Calculated properties

formula & symmetry & case & theory & remark & result \\
\hline
hydroxylated wurtzite ZnO(0001), with 5.6 bridging OH per nm² & - & reaction O-H* + InMe3 → O-InMe2* + CH4 (first ligand exchange), 1.08 nm² cell & transition-state theory on r2SCAN+rVV10 & this method missed its lab check on barriers; the polar slab has an unscreened field & log10 of the rate constant of crossing the barrier in s⁻¹ (from the adsorbed state, 100 °C) 3.7; log10 of the rate constant of crossing the barrier in s⁻¹ (from the adsorbed state, 200 °C) 5.6; log10 of the rate constant of crossing the barrier in s⁻¹ (from the adsorbed state, 300 °C) 6.9; log10 of the rate constant of crossing the barrier in s⁻¹ (from the adsorbed state, 400 °C) 7.8 \\
the aqueous equilibrium [TeO(OH)2(H2O)2] ⇌ [TeO2(OH)(H2O)]⁻ + H2O + H⁺ & - & - & r2SCAN-D4/SMD//B3LYP-D4 with 12 explicit outer waters & the same calculation in ωB97M-V/SMD missed its lab check; the method's mean absolute error on like measurements is 2.6 log units & pKa at 25 °C 4.1 \\
gas-phase dissociative electron attachment e⁻ + SiEt(OMe)3 → SiEt(OMe)2⁻ + OCH3 & - & - & r2SCAN-D4//ωB97X-D3(BJ) & not checked against measurements & thermochemical threshold energy at 0 K 3.90 eV \\
wurtzite GaN & - & defect pair of a F interstitial and a missing Ga atom, charge -1, spin 1/2, about C1 symmetry, nucleus: N with 3 Ga at 1.91 to 1.93 Å, with the most spin & DD-PBE0 on HSE06 geometries & - & isotropic ¹⁴N hyperfine coupling a 33.7 MHz; axial ¹⁴N hyperfine coupling b (A∥ = a + 2b) 38.3 MHz; quadrupole coupling eQVzz/h of ¹⁴N 3.86 MHz; net spin on the atom (in its Voronoi cell) 0.819 electrons \\
alpha-quartz O$_{2}$Si & P3$_{2}$21 & defect pair of Ge on the Si site and C on the O site, charge 0, spin 1, about C1 symmetry, nucleus: Si with 3 O at 1.60 to 1.62 Å and 1 C at 1.79 Å, 1.79 Å from the atom with the most spin & PBEsol on HSE06 geometries & - & net spin on the atom (in its Voronoi cell) 0.047 electrons \\
non-crystalline In-Zn oxide of metal composition In:Zn = 1:5 & - & Zn atom (bonded to 3 O and 1 H; to 4 O without the defect; 1.72 Å from the defect) at an O vacancy holding one H (charge +1; as H on metal; the missing O was bonded to 4 Zn; nearest metals Zn at 1.9 Å, Zn at 2.0 Å, Zn at 2.0 Å, Zn at 2.8 Å and Zn at 3.1 Å) & LAK on r2SCAN geometries & such values missed their lab check; a learned potential made the glass & quadrupole coupling C_Q of ⁶⁷Zn 14.3 MHz \\
dissociative electron capture by gaseous Sc(SH)$_{3}$ to form the Sc(SH)$_{2}$⁻ anion and neutral SH & - & - & r2SCAN-D4//ωB97X-D3(BJ) & not checked against measurements & thermochemical threshold energy at 0 K 2.70 eV \\
α-Al$_{2}$O$_{3}$ & R$\bar{3}$c & defect pair of a missing Al atom and Si on the Al site, charge -1, spin 1/2, about C1 symmetry, nucleus: Al with 6 O at 1.84 to 1.99 Å, 1.99 Å from the atom with the most spin & r2SCAN on HSE06 geometries & the isotropic part lacks core polarization & isotropic ²⁷Al hyperfine coupling a -12.3 MHz; axial ²⁷Al hyperfine coupling b (A∥ = a + 2b) 0.70 MHz \\
HfO$_{2}$(001) (monoclinic, aminated, 3.8 bridging NH$_{2}$ + 3.8 bridging OH per nm²) & - & Hf atom (in Cl3Hf; bonded to 3 Cl, and to N and 2 O of the surface) of the adsorbed product of the step N-H* + HfCl4 → N-HfCl3* + HCl, coverage 0.95 per nm² & r2SCAN ΔSCF on r2SCAN+rVV10 geometries & its lab check passed, but had no case like this; the surface is metastable, as it has a lower form; its calibration, in a metal, may not carry over; the product may have lower forms; less sure for a transition metal in a compound & core-level Hf 4f7/2 binding energy (from the vacuum level of the adsorbate-free surface, calibrated to one measured line) 20.96 eV \\
polar orthorhombic (Pca21) ZrO2 with Cd on 3.12% of the cation sites and compensating vacancies on 1.56% of the O sites & - & stress-free, one quasi-random Zr31CdO63 cell, single domain, axis 1 the long one and 3 along the polarization as counted from fluorite & r2SCAN+rVV10 & not checked against measurements & elastic constant C44 81 GPa; elastic constant C55 82 GPa; elastic constant C66 115 GPa \\
amorphous In-Ga oxide (In:Ga = 1:1) & - & Ga atom (bonded to 4 O at 1.81 to 1.90 Å), defect-free, quenched sample 2 & r2SCAN with semicore states & such values missed their lab check; a learned potential made the glass; the sign means little, as η is near 1 & quadrupole coupling C_Q of ⁷¹Ga 29.7 MHz \\
beta-N$_{4}$Si$_{3}$ & P6$_{3}$/m & Au on the Si site, net spin 0 μB at charge -1 and 1 μB at charge -2, in a metastable form at charge -1 & HSE & a lower electronic state was found; such values missed their lab check & relaxation energy (charge -1, from the geometry of charge -2) 0.65 eV; Huang Rhys factor (charge -1, from the geometry of charge -2) 18; effective phonon energy (charge -1, along the -1/-2 configuration coordinate) 28 meV; relaxation energy (charge -2, from the geometry of charge -1) 0.66 eV; Huang Rhys factor (charge -2, from the geometry of charge -1) 19; effective phonon energy (charge -2, along the -1/-2 configuration coordinate) 26 meV \\
Ir grown pseudomorphically on Au(110) & - & - & GGA-PBEsol & the same calculation in r2SCAN+rVV10 missed its lab check on wetting; two layers have merged into one denser, buckled layer; includes a change of the substrate itself; a form with a torn or sheared substrate is lower & energy per atom to add monolayer 2 from the unstrained bulk metal -0.05 eV \\
V_O with added S near the a-Al$_{2}$O$_{3}$/a-InGaZnO$_{4}$ interface & - & 1.2 Å into the amorphous Al2O3 from interface 1 & r²SCAN & one site in one model; includes a wider rearrangement of the stack; a lower structure may be missing; not checked against measurements & binding energy (positive if bound) relative to a free S atom (charge +2 before and after) 0.00 eV; binding energy (positive if bound) relative to a free S atom (Fermi level at the VBM of amorphous InGaZnO4) 0.00 eV; binding energy (positive if bound) relative to a free S atom (Fermi level at mid-gap of amorphous InGaZnO4) 0.96 eV; binding energy (positive if bound) relative to a free S atom (Fermi level at the CBM of amorphous InGaZnO4) 2.47 eV \\
InGaZnO4 (R3m) with Ce on 25% of the In sites (3.1×10²¹ cm⁻³) & - & crystal with Ga and Zn in separate layers, periodic array of neutral dopants, at the undoped r2SCAN lattice, no spin-orbit coupling & TASK on r2SCAN geometries & the same calculation in HSE06 missed its lab check; dopant states pin the Fermi level, so the carrier count is an estimate & optical effective mass along c (undoped host with as many electrons in rigid bands) 0.367 m_e; optical effective mass perpendicular to c (undoped host with as many electrons in rigid bands) 0.358 m_e \\
amorphous oxide with a metal composition of In:Ga:Zn = 3:1:2 & - & In atom (with a share of the trapped electrons; neighbours O at 2.27, 2.33 and 2.35 Å; nearest metal Zn at 3.32 Å; 1.66 Å from the defect) at an O vacancy (charge 0; the missing O was bonded to 2 In and 1 Ga; nearest metals In at 1.7 Å, In at 2.3 Å, Ga at 2.4 Å, Ga at 3.1 Å and Zn at 3.5 Å) & r2SCAN ΔSCF & not checked against measurements; a learned potential made the glass; it may ionize in a larger cell & core-level In 3d binding-energy shift (relative to its element's mean in the defect-free film) -0.48 eV \\
Cl_O in amorphous Ga-Zn oxide (Ga:Zn = 1:2) & - & at an O site originally bonded to Ga at 1.83 Å, Ga at 1.85 Å, Zn at 1.99 Å & HSE06 (relaxed in HSE06) & a learned potential made the glass; not checked against measurements; one site in one model; includes a lasting rearrangement of the glass & reaction energy of filling the O vacancy (negative if favourable) (from ½Cl2, charge 0 when empty and +1 when filled, Fermi level at the conduction band minimum) -1.56 eV; reaction energy of filling the O vacancy (negative if favourable) (from ½Cl2, charge +2 when empty and +1 when filled, Fermi level at the conduction band minimum) -3.17 eV \\
vitreous Si$_{4}$O$_{5}$N$_{2}$ & - & one N2 molecule, at one cell's lowest site, centred 2.75 Å from the nearest atom of the undisturbed glass, closest contact N to O 2.72 Å, at rest & r2SCAN+rVV10 & a learned potential made the glass & harmonic wavenumber of the guest with the glass held still (highest mode) 2500 cm-1; harmonic wavenumber of the guest with the glass held still (2nd highest mode) 200 cm-1; harmonic wavenumber of the guest with the glass held still (3rd highest mode) 180 cm-1; harmonic wavenumber of the guest with the glass held still (4th highest mode) 160 cm-1; harmonic wavenumber of the guest with the glass held still (5th highest mode) 140 cm-1; harmonic wavenumber of the guest with the glass held still (6th highest mode) 60 cm-1 \\
Ta–Tl pair (neutral atoms, isolated) & - & lowest electronic state found, relative to the separate atoms & scalar-relativistic Hartree-Fock & not checked against measurements & interaction energy (0.45 Å apart) 7795.8 eV; interaction energy (0.5 Å apart) 5450.1 eV; interaction energy (0.6 Å apart) 2788.8 eV; interaction energy (0.7 Å apart) 1546.2 eV; interaction energy (0.8 Å apart) 897.7 eV; interaction energy (0.9 Å apart) 540.3 eV \\
clean Si(001)-2×1 terminated by a monolayer of Ge & - & reaction Ge2H6(g) → GeH3* + GeH3* (dissociative adsorption; the two halves go to facing atoms of two dimer rows) at whichever two nearby dimer atoms give the lowest path (bare Ge and bare Ge), 2.36 nm² cell & RPBE//r2SCAN+rVV10 & r2SCAN+rVV10 missed its lab check on barriers & activation barrier (from the adsorbed state) 0.84 eV; transition-state energy (relative to the separated reactants) 0.99 eV; reverse barrier 1.54 eV; overall barrier (largest rise from any state to a later one) 0.99 eV \\
reaction Mo(N(CH3)2)4* + H* → Mo(N(CH3)2)3* + HN(CH3)2* on Si-terminated Mo3Si(110) & - & - & r2SCAN+rVV10//rev-vdW-DF2 & the same calculation in rev-vdW-DF2 missed its lab check; an adsorbed state has a lower form, perhaps behind a barrier; the program warned about an electronic state; only an estimate, as no saddle converged & activation barrier from the separately adsorbed reactants 1.07 eV \\
single Mo adatom on a coherently strained Re bilayer on a substrate of Ru(0001) & - & - & transition-state theory on RPBE with r2SCAN+rVV10's prefactor & not checked against measurements; the added element's arrangement is assumed & rate per path of hopping in the easiest direction (25 °C) 3.8e+06 s⁻¹; rate per path of hopping in the easiest direction (100 °C) 5.6e+07 s⁻¹; rate per path of hopping in the easiest direction (250 °C) 1.2e+09 s⁻¹; rate per path of hopping in the easiest direction (400 °C) 6.6e+09 s⁻¹ \\
gas-phase reaction SnMe3(NHiPr) → SnHMe3 + HN=CMe2 & - & - & CCSD(T)//PBE0-D3(BJ) & not checked against measurements & activation enthalpy at 298 K (one step) 237.2 kJ/mol \\
the gas-phase dissociative ionization e⁻ + AlCl(NMe2)2 → Al(NMe2)2⁺ + Cl + 2 e⁻ & - & - & ωB97M-V//ωB97X-D3(BJ) & not checked against measurements & thermochemical threshold energy at 0 K 11.51 eV \\
amorphous InGaZnO$_{4}$ surface with an OH density of 6.9 nm⁻² & - & etch step *In + *OH + HF(g) + NH3(g) → *In-F + H2O(g) + NH3(g) (HF turning OH into H2O, with NH3 as the proton's relay, with its F going to In), 1.16 nm² cell & ωB97M-V//r2SCAN+rVV10 & not checked against measurements; a better way to the gas may need less; one patch of a glass that a learned potential made; other bonds change too; the surface is metastable, as it has a lower form & desorption energy of both gaseous products 1.47 eV \\
solid Ru(C18H24) (C18H24 has SMILES CC(C)C(c1ccc[cH-]1)C([c-]1cccc1)C(C)C) & - & molecular crystal, space group P21, 2 formula units per primitive cell & rev-vdW-DF2 & this method missed its lab check on differences between like compounds; this functional's sublimation energies depend on the pseudopotentials & static sublimation energy (no vibrations) 124.9 kJ/mol; sublimation enthalpy at 298 K (estimated as the static energy minus 2RT) 119.9 kJ/mol; energy to separate the crystal into unrelaxed molecules 127.0 kJ/mol; energy change of a free molecule on relaxing from its shape in the crystal -2.1 kJ/mol \\
gas-phase ion-pair formation e⁻ + SiMe3(SH) → SiMe2(SH)⁺ + CH3⁻ + e⁻ & - & - & CCSD(T)//ωB97X-D3(BJ) & not checked against measurements & thermochemical threshold energy at 0 K 10.13 eV \\
a free-standing (100) film of 8 cation layers cut from tetragonal (P42/nmc) Hf0.5Zr0.5O2 & - & indexed on a 3.6 × 3.6 × 5.2 Å cell, Hf and Zr in alternate planes, with 3 × (O replaced by 2 F) on each face per 37 Å² cell & r2SCAN+rVV10 & not checked against measurements; it may have no barrier to the lower form; only metastable & mean bond length in cation layer 1 (counted from the face with the higher vacuum level) 2.054 Å; mean bond length in cation layer 2 (counted from the face with the higher vacuum level) 2.151 Å; mean bond length in cation layer 3 (counted from the face with the higher vacuum level) 2.144 Å; mean bond length in cation layer 4 (counted from the face with the higher vacuum level) 2.149 Å; mean bond length in cation layer 5 (counted from the face with the higher vacuum level) 2.150 Å; mean bond length in cation layer 6 (counted from the face with the higher vacuum level) 2.132 Å \\
amorphous oxide with a metal composition of In:Ga:Zn = 1:3:6 & - & O atom (bonded to 1 Ga and 3 Zn; 3.75 Å from the defect) at interstitial H (charge -1; as H on metal; nearest metals Zn at 1.6 Å, Zn at 1.7 Å, Ga at 2.3 Å, Zn at 2.9 Å and Zn at 3.0 Å) & r²SCAN & such values missed their lab check; a learned potential made the glass; usually not the lowest form at this charge & quadrupole coupling C_Q of ¹⁷O 3.52 MHz; field-gradient asymmetry η 0.35 \\
CH$_{2}$NH adsorbate on Mo$_{5}$Si$_{3}$(110), Si-terminated & - & - & detailed balance with unit sticking on optB88-vdW//rev-vdW-DF2 & the same calculation in rev-vdW-DF2 missed its lab check on binding energies & log10 of the desorption rate constant in s⁻¹ (200 °C) -4.6; log10 of the desorption rate constant in s⁻¹ (300 °C) -0.7; log10 of the desorption rate constant in s⁻¹ (400 °C) 2.1 \\
aqueous cleavage of the Si-O bond of Si(OSiH3)2(SiH3)-OSiH3 (a cluster model of silicon's native oxide) by water (helped by H3PO4) & - & 3 further explicit waters, etchant at 1 mol/L, direct path with no adduct & B3LYP-D4/C-PCM & this method missed its lab check & Gibbs energy rise at 25 °C (between the two points that set ωB97M-V's barrier) 93.7 kJ/mol \\
SiH(NMe2)3 adsorbed on bare Si(100), with buckled dimers (p(2×2)) & - & coverage 0.85 per nm², reacted: split into SiC4H13N2 (on Si) and C2H6N (on Si), 1 Si-N bond opened & rev-vdW-DF2//r2SCAN+rVV10 & the same calculation in r2SCAN+rVV10 missed its lab check; other products may be lower & reactive adsorption energy from the gas (negative if exothermic) -3.02 eV \\